DFT results

Crystal	System	Functional	Remark	¹⁷O A-tensor eigenvalue of smallest magnitude [MHz]	Oxygen-17 hyperfine interaction tensor eigenvalue with the middle absolute value [MHz]	¹⁷O principal hyperfine coupling constant (largest in magnitude) [MHz]	Core contribution to the ¹⁷O Fermi contact term [MHz]
m-HfO2	pair made of a vacancy on the Hf sublattice and a S-on-O substitution, charge -1, spin 1/2, on the O site with 3 Hf at a mean 2.08 Å, about C1 symmetry, nucleus: O with 1 S at 1.61 Å and 2 Hf at 2.12 to 2.32 Å, 1.61 Å from the atom with the most spin	DFT-HSE06	this charge is never the stable one	5.63	6.79	-43.6	13.1